Calculated properties

We ran ωB97X-D3(BJ) on gaseous PhCOOH⁻ (doublet, anion of: benzoic acid) and found that its OH group charge (Hirshfeld) is -0.09 e, its minimum Hirshfeld atomic charge among C atoms with no attached H is -0.12 e, its most positive Hirshfeld partial charge on any carbon atom not bound to hydrogen is 0.08 e, its Hirshfeld charge q of the O atom without O–H bonds is -0.41 e, its lowest CH Hirshfeld group charge is -0.14 e and its highest Hirshfeld charge on any CH group is -0.06 e.
When gaseous HOCO (name: hydroxyformyl radical) is calculated with ωB97X-D3(BJ), the OH group charge (Hirshfeld) is 0.05 e, the net atomic charge of carbon in the Hirshfeld scheme is 0.17 e, the Hirshfeld charge q of the O atom without O–H bonds is -0.21 e, the Hirshfeld ρ_s(OH group) is 0.14, the Hirshfeld spin on C is 0.61 and the Hirshfeld ρ_spin(O not bonded to H) is 0.24.
When gaseous HO2 (name: hydroperoxyl radical) is calculated with ωB97X-D3(BJ), the OH group charge (Hirshfeld) is 0.13 e, the Hirshfeld charge q of the O atom without O–H bonds is -0.13 e, the Hirshfeld ρ_s(OH group) is 0.29 and the Hirshfeld ρ_spin(O not bonded to H) is 0.71.
When gaseous phenol⁺ (doublet, cation of: phenol) is calculated with ωB97X-D3(BJ), the OH group charge (Hirshfeld) is 0.19 e, the Hirshfeld charge q of the C atom without C–H bonds is 0.18 e, the lowest CH Hirshfeld group charge is 0.09 e, the highest Hirshfeld charge on any CH group is 0.18 e, the Hirshfeld ρ_s(OH group) is 0.19 and the Hirshfeld ρ_spin(C not bonded to H) is 0.20.